Computed values

BiF₅ (bismuth(V) fluoride) (C2/c, monoclinic); hybrid DFT (HSE06); calculated band gap: 4.20 eV